Crystal & System & Functional & Remark & In 3d core-level shift (CLS) from the mean In binding energy in the pristine film [eV] \\
\hline
amorphous InGaZnO4 of low density (4.75 g/cm³) & In atom (neighbours O at 2.05, 2.06, 2.10 and 2.11 Å; nearest metal Zn at 3.07 Å; 2.53 Å from the defect) at an O vacancy (charge +2; the missing O was bonded to 1 In, 1 Ga and 1 Zn; nearest metals Ga at 2.1 Å, In at 2.5 Å, Zn at 2.5 Å, In at 3.3 Å and Ga at 3.4 Å) & r2SCAN ΔSCF & not checked against measurements; a learned potential made the glass; without the cell's charged background, about 0.2 eV higher per unit of positive charge & 0.81 \\